Computed values

r2SCAN + spin-orbit coupling run on Cd4Be3Si3O12Se [P-43n, no. 218] finished: spin splitting ΔE_VB = 0.00 meV, conduction-band spin splitting = 0.00 meV
r2SCAN + spin-orbit coupling run on CsY2InSe4 [P-6m2, no. 187] finished: spin splitting ΔE_VB = 0.00 meV, conduction-band spin splitting = 0.00 meV
r2SCAN + spin-orbit coupling run on C32H32Br2N4Pd [P-1, no. 2] finished: spin splitting ΔE_VB = 0.00 meV, valence-band spin-splitting coefficient α = 0.00 eV Å, conduction-band spin splitting = 0.00 meV, coefficient α of the linear-in-k spin splitting in the conduction band = 0.00 eV Å
r2SCAN + spin-orbit coupling run on Cs3Rb2NaAs2 [P3m1] finished: spin splitting ΔE_VB = 62 meV, conduction-band spin splitting = 0.00 meV
r2SCAN + spin-orbit coupling run on C17H15N3S2 [P-1, no. 2] finished: spin splitting ΔE_VB = 0.00 meV, valence-band spin-splitting coefficient α = 0.00 eV Å, conduction-band spin splitting = 0.00 meV, coefficient α of the linear-in-k spin splitting in the conduction band = 0.00 eV Å
r2SCAN + spin-orbit coupling run on Cs8Sb2Te [Immm, no. 71] finished: spin splitting ΔE_VB = 0.00 meV, valence-band spin-splitting coefficient α = 0.00 eV Å, conduction-band spin splitting = 0.00 meV, coefficient α of the linear-in-k spin splitting in the conduction band = 0.00 eV Å
r2SCAN + spin-orbit coupling run on K3BeH5 [I4/mcm, no. 140] finished: spin splitting ΔE_VB = 0.00 meV, valence-band spin-splitting coefficient α = 0.00 eV Å, conduction-band spin splitting = 0.00 meV, coefficient α of the linear-in-k spin splitting in the conduction band = 0.00 eV Å
r2SCAN + spin-orbit coupling run on Tl2Ni3Se4 [Fmmm, no. 69] finished: spin splitting ΔE_VB = 0.00 meV, valence-band spin-splitting coefficient α = 0.00 eV Å, conduction-band spin splitting = 0.00 meV, coefficient α of the linear-in-k spin splitting in the conduction band = 0.00 eV Å
r2SCAN + spin-orbit coupling run on Zn4As2Se [Cmcm, no. 63] finished: spin splitting ΔE_VB = 0.00 meV, valence-band spin-splitting coefficient α = 0.00 eV Å, conduction-band spin splitting = 0.00 meV, coefficient α of the linear-in-k spin splitting in the conduction band = 0.00 eV Å
r2SCAN + spin-orbit coupling run on In(SO4)(OH) [C2/c, no. 15] finished: spin splitting ΔE_VB = 0.00 meV, valence-band spin-splitting coefficient α = 0.00 eV Å, conduction-band spin splitting = 0.00 meV, coefficient α of the linear-in-k spin splitting in the conduction band = 0.00 eV Å
r2SCAN + spin-orbit coupling run on CsThSe2F [P2_1/m, no. 11] finished: spin splitting ΔE_VB = 0.00 meV, valence-band spin-splitting coefficient α = 0.00 eV Å, conduction-band spin splitting = 0.00 meV, coefficient α of the linear-in-k spin splitting in the conduction band = 0.00 eV Å
r2SCAN + spin-orbit coupling run on NaLiTiN2 [C2/m] finished: spin splitting ΔE_VB = 0.00 meV, valence-band spin-splitting coefficient α = 0.00 eV Å, conduction-band spin splitting = 0.00 meV, coefficient α of the linear-in-k spin splitting in the conduction band = 0.00 eV Å
r2SCAN + spin-orbit coupling run on LiCdInO3 [P2_1/m, no. 11] finished: spin splitting ΔE_VB = 0.00 meV, valence-band spin-splitting coefficient α = 0.00 eV Å, conduction-band spin splitting = 0.00 meV, coefficient α of the linear-in-k spin splitting in the conduction band = 0.00 eV Å
r2SCAN + spin-orbit coupling run on C7H9N3O [P21/c] finished: spin splitting ΔE_VB = 0.00 meV, valence-band spin-splitting coefficient α = 0.00 eV Å, conduction-band spin splitting = 0.00 meV, coefficient α of the linear-in-k spin splitting in the conduction band = 0.00 eV Å
r2SCAN + spin-orbit coupling run on RbBS2 [R-3c, no. 167] finished: spin splitting ΔE_VB = 0.00 meV, valence-band spin-splitting coefficient α = 0.00 eV Å, conduction-band spin splitting = 0.00 meV, coefficient α of the linear-in-k spin splitting in the conduction band = 0.00 eV Å
r2SCAN + spin-orbit coupling run on TlSrPO4 [P21/m] finished: spin splitting ΔE_VB = 0.00 meV, valence-band spin-splitting coefficient α = 0.00 eV Å, conduction-band spin splitting = 0.00 meV, coefficient α of the linear-in-k spin splitting in the conduction band = 0.00 eV Å